hybrid DFT (HSE06) predicts that Ba2AgScO4 (P4/mmm) has a calculated least direct gap of 3.30 eV and a calculated band gap with spin-orbit coupling of 3.11 eV.
DD-r²SCANH with spin-orbit coupling gives NaY(SeO3)2 (Pna21) a calculated band gap of 7.14 eV.
r²SCAN+rVV10 gives a CsCd4P3(102) slab (P4/mmm) a surface energy of 0.48 J/m2.
DFT (r2SCAN) gives spinel manganese thiochromite (Fd-3m) a formation energy of -1.11 eV/atom.
G₀W₀@HSE06 gives Bi2NiO6 (P4_2/mnm) (start: HSE06) a band gap by G0W0 from HSE06 of 0.67 eV, a least direct gap within one spin by G0W0 from HSE06 of 0.7 eV, a splitting of the conduction edge between the spins by G0W0 from HSE06 of 0.00 eV and a splitting of the valence edge between the spins by G0W0 from HSE06 of 0.00 eV.
DFT (r2SCAN) gives Mg4GeN4 (P-1) a bulk modulus of 136 GPa.
DFT (r2SCAN) predicts that a SrRhBi(010) slab (Pnma) has a work function of 3.23 eV.
derived from AMSET without the carriers' screening of phonons (r²SCAN's bands fitted to HSE06's, with spin-orbit coupling), and from the phonons' Boltzmann equation (r²SCAN+rVV10) gives ordered InTe0.5Se0.5 (P-6m2) a peak figure of merit with electrons at 600 K for the lattice scaled from 300 K of 0.114.